Calculations on ScBi2FeO6 [R3] (-0.5% biaxial strain in the (0001) plane) with PBE+U yield a magnetic moment of 0.50 μB/atom.
Calculations on LuFeCo4Al7 [Imm2] with DFT-PBE yield a magnetic moment of 0.00 μB/atom.
In experiments on Co (Fm-3m), the saturation moment per atom is 1.7 μB (close-packed cubic). Calculations on Co [Fm-3m] with DFT-r2SCAN yield a magnetic moment of 1.85 μB/atom.
Calculations on a nanosheet of MnCl3 (lattice fixed to that of TiCl3) with DFT-HSE06 yield a magnetic moment of 1.00 μB/atom.